compound & space group & system & theory & result \\
\hline
triclinic C6H4AgN3O3 & #2 & - & r2SCAN+rVV10 & shear modulus of elasticity 14.2 GPa; Young modulus 36.6 GPa; Poisson coefficient 0.29; mass per unit volume 2.79 g/cm^3; K 24.3 GPa; AU 5.6 \\
monoclinic Ba2LaBiO6 & #14 & - & DFT-r2SCAN & shear modulus of elasticity 48.2 GPa; Young modulus 127 GPa; Poisson coefficient 0.32; mass per unit volume 7.00 g/cm^3; K 115 GPa; AU 0.27 \\
tetragonal Hf2ZrGa & #123 & - & DFT-r2SCAN & optical reflectivity R at 450 nm 53 %; optical reflectivity R at 550 nm 59 %; optical reflectivity R at 633 nm 62 %; optical reflectivity R at 650 nm 61 % \\
monoclinic Sr2BiRuO6 & #14 & ruthenium-99 Mössbauer spectra & DFT-r2SCAN & isomer shift (IS) at the Ru site relative to Ru metal -0.01 mm/s; signed quadrupole coupling constant (QCC) of Ru 0.06 mm/s; main component Vzz of the EFG tensor at Ru 0.71 ×10²¹ V/m²; Ru-site field-gradient asymmetry parameter 0.68 \\
MnH10C8O12 & P-1 & - & r2SCAN+U+rVV10 & bulk-to-shear modulus ratio 1.95; longitudinal sound velocity vL 5.15 km/s; shear-wave speed cs 2.84 km/s; vm 3.17 km/s; Debye characteristic temperature 450 K; κL,min 1.4 W/m·K \\
trigonal PbInAlCl6 & #149 & - & r2SCAN with spin–orbit coupling & valence-band spin-splitting energy 3 meV; CB spin splitting 290 meV \\
orthorhombic Sr2NiRhGa4 & #38 & - & DFT-r2SCAN & Ni 3d orbital occupancy per atom 8.9; occupied Ni 3d band center relative to the Fermi level -1.82 eV; Rh 4d orbital occupancy per atom 8.6; occupied Rh 4d band center relative to the Fermi level -2.40 eV; Ga 4s orbital occupancy per atom 1.2; occupied Ga 4s band center relative to the Fermi level -6.42 eV \\
tetragonal LaPtAl2Ge & #107 & - & DFT-r2SCAN & volume-normalized absorption cross section of a small nanosphere in water (400–700 nm) 14 μm²/μm³; volume-normalized absorption cross section of a small nanosphere in water (700–1350 nm) 5.0 μm²/μm³ \\